DFT results

When LiMgInO3 (Imm2) is calculated with HSE, the atomic volume is 10.2 Å^3/atom.
We ran rev-vdW-DF2 on a nanosheet of As2SSe2 (R-3m) (2-layer stack) and found that its valence band maximum below the vacuum level is 5.44 eV.
We ran r²SCAN on O at the N position (next to 5 Ti and 1 Zr) in ordered Zr0.25Ti0.75N (Cmmm) (12.5% O doping) and found that its density of electronic states g(E) within roughly 0.4 eV on either side of the Fermi level is 0.371 states/eV per atom.
When a neutral missing Ga atom (next to 3 As and 1 P) in Ga3Al3PAs5 (Pm) (24-atom host supercell, chemical potentials taken from the elemental phases) is calculated with MACE-MPA-0 (machine-learned potential), the formation energy is 3.06 eV.